DFT results

We ran DD-RSH-CAM on AlCl3 in R-3 (at 4.5 GPa) and found that its calculated minimum direct band gap is 8.665 eV.
When RbAuSeTe₂ in C2/c, #15 is calculated with r²SCAN (remark: without LO-TO splitting), the highest optical phonon frequency at Γ is 189 cm-1.
When BSi₂P in I4̄2d, #122 (at 2 GPa) is calculated with PET-MAD-S 1.6 (machine-learned potential) (remark: without LO-TO splitting), the highest optical phonon frequency at Γ is 763 cm-1.
We ran PET-OMAD-S (machine-learned potential) on ScPt2Al3 in P6/mmm and found that its atomic volume is 16 Å³/atom.
When Pb₂HgO₂I₂ in C2/m, #12 is calculated with HSE, the calculated band gap is 2.6 eV.
We ran HSE on SrRhGa intermetallic in P4/nmm, #129 (remark: without LO-TO splitting) and found that its highest optical phonon frequency at Γ is 233 cm-1.
We ran DD-RSH-CAM on ZnSe (zinc selenide) in P3m1, #156 and found that its calculated minimum direct band gap is 3.032 eV. Experiment gives ZnSe (F-43m) a band gap of 2.7 eV (p-type).
When W₂IrPt intermetallic in P4/mmm, #123 is calculated with GGA-PBEsol (remark: without LO-TO splitting), the highest optical phonon frequency at Γ is 185 cm-1.